First-principles data

| formula | space group | case | functional | remark | defect formation enthalpy ΔHf [eV] |
|---|---|---|---|---|---|
| CsAgBr2Cl | I4/mmm | neutral Br-on-Ag antisite (4-fold site), 30-atom cell, from the pure elements | SCAN | doubtful: it includes the strain energy of another functional's geometry | 1.5 |
| Al7P2As5 | Imm2, orthorhombic | neutral As-site vacancy (VAs) (site 3 of 3), supercell size: 28 atoms, reference: pure elements | PBEsol | - | 3.8 |
| CsB3H3 | Fm-3m, cubic | neutral Cu in an interstitial position (Cu(i)), supercell size: 28 atoms, reference: pure elements | LDA | doubtful: it includes the strain energy of another functional's geometry | 3.4 |
| PdRuYSi2 | I-4m2, tetragonal | neutral Y-on-Ru antisite defect (YRu), supercell size: 25 atoms, reference: pure elements | LDA | doubtful: it includes the strain energy of another functional's geometry | 0.9 |